Computed values

crystal, space group, method, resistivity ρ at 300 K [μΩ-cm]
ordered W₀.₅Mo₀.₅, #146, r2SCAN, 17
Hf₂ZrTaSi₂, #42, PBEsol, 27